DFT results

Q: What does HSE06 give for the (Sn$_{Hf}$ + Ca$_{Hf}$) complex in m-HfO$_{2}$ (charge -1, spin 1/2, about C1 symmetry, nucleus: Hf with 7 O at 2.04 to 2.21 Å, 3.14 Å from the atom with the most spin) (remark: this charge is never the stable one; the isotropic part lacks core polarization)?
A: The ¹⁷⁷Hf A-tensor eigenvalue of smallest magnitude is -8.16 MHz, the ¹⁷⁷Hf A-tensor eigenvalue of intermediate magnitude is -8.54 MHz and the hafnium-177 hyperfine interaction tensor eigenvalue farthest from zero is -9.64 MHz.